Calculations on silver gold sulfide (AgAuS$_2$) [C2/m] with r²SCAN yield a minimum nearest-neighbour distance of 2.375 Å.
With r²SCAN, we obtain for scandium aluminum germanide (Sc$_2$Al$_3$Ge$_2$) [C2/m] a minimum nearest-neighbour distance of 2.478 Å.
Calculations on intermetallic CoCu$_3$Sn$_6$ [P2$_1$/c] with r²SCAN yield a minimum nearest-neighbour distance of 2.540 Å.
With r²SCAN, we obtain for intermetallic Y$_5$Ir$_2$ [C2/c] a minimum nearest-neighbour distance of 2.738 Å.
With r²SCAN, we obtain for the (010) surface of LaSbP2 [Cm] (7.9 Å film) (remark: doubtful: the cells may differ in a second way, such as a distortion that only some of them made, so their differences needn't come from the stated change) a minimum nearest-neighbour distance of 2.398 Å.
Calculations on strontium lead tin oxide (Sr$_2$PbSnO$_6$) [P2$_1$/c] with HSE yield a minimum nearest-neighbour distance of 2.064 Å.
With r²SCAN, we obtain for Y2RhSn [P21/m] a minimum nearest-neighbour distance of 2.786 Å.
Calculations on CdSiPAs [Cc] with HSE yield a minimum nearest-neighbour distance of 2.260 Å.
With r²SCAN, we obtain for Sc$_6$SiSe$_5$ [C2/m] a minimum nearest-neighbour distance of 2.593 Å.
Calculations on Sc6GeS5 [C2/m] with r²SCAN yield a minimum nearest-neighbour distance of 2.625 Å.
With r²SCAN, we obtain for intermetallic TaNb$_2$W$_8$ [C2/m] a minimum nearest-neighbour distance of 2.742 Å.
Calculations on silver mercury indium sulfide (AgHg$_2$InS$_4$) [Cm] with r²SCAN yield a minimum nearest-neighbour distance of 2.441 Å.
Calculations on silver thallium chromium chloride (AgTl$_2$CrCl$_6$) [C2/m] with GGA-PBEsol yield a minimum nearest-neighbour distance of 2.335 Å.
With r²SCAN, we obtain for nickel tin antimonide (Ni$_3$Sn$_2$Sb$_2$) [Cm] a minimum nearest-neighbour distance of 2.513 Å.
Calculations on lead cadmium tin telluride (PbCdSn$_2$Te$_4$) [C2/m] with r²SCAN yield a minimum nearest-neighbour distance of 3.073 Å.
Calculations on intermetallic Co$_2$Pt [C2/m] with GGA-PBEsol yield a minimum nearest-neighbour distance of 2.514 Å.
Calculations on Sn5Te6 [C2/m] with r²SCAN yield a minimum nearest-neighbour distance of 3.053 Å.
With r²SCAN, we obtain for intermetallic Ta$_2$Pd$_4$Au$_3$ [C2/m] a minimum nearest-neighbour distance of 2.766 Å.
Calculations on intermetallic Ir$_3$Zn$_7$ [C2/m] with r²SCAN yield a minimum nearest-neighbour distance of 2.549 Å.
Calculations on Rh5Cu [C2/m] with r²SCAN yield a minimum nearest-neighbour distance of 2.654 Å.
Calculations on titanium niobium nitride (Ti$_2$Nb$_3$N$_5$) [C2/m] with r²SCAN yield a minimum nearest-neighbour distance of 2.114 Å.
Calculations on Au8In [C2/m] with GGA-PBEsol yield a minimum nearest-neighbour distance of 2.868 Å.
With r²SCAN, we obtain for cadmium tin selenide (CdSn$_5$Se$_6$) [C2/m] a minimum nearest-neighbour distance of 2.861 Å.
With HSE, we obtain for PbCd2Se3 [C2/c] a minimum nearest-neighbour distance of 2.761 Å.
With GGA-PBEsol, we obtain for rubidium lithium cadmium oxide (RbLiCd$_3$O$_4$) [Cm] a minimum nearest-neighbour distance of 1.962 Å.
Calculations on a (101)-oriented surface of intermetallic MoCr$_4$ [I4/m] (thickness t = 10.6 Å) with r²SCAN (remark: doubtful) yield a minimum nearest-neighbour distance of 2.261 Å.
With HSE, we obtain for KTiPSe$_5$ [C2/m] a minimum nearest-neighbour distance of 2.149 Å.
Calculations on TaTe$_2$Br$_2$ [C2/m] with GGA-PBEsol yield a minimum nearest-neighbour distance of 2.703 Å.
Calculations on yttrium scandium aluminum oxide (Y$_2$ScAlO$_6$) [P2$_1$/c] with HSE yield a minimum nearest-neighbour distance of 1.907 Å.
Calculations on HfTe$_2$Cl$_2$ [C2/m] with GGA-PBEsol yield a minimum nearest-neighbour distance of 2.507 Å.
Calculations on intermetallic Au$_3$Ag$_7$ [C2/m] with GGA-PBEsol yield a minimum nearest-neighbour distance of 2.860 Å.
With r²SCAN, we obtain for intermetallic Ir$_7$Rh$_3$ [C2/m] a minimum nearest-neighbour distance of 2.691 Å.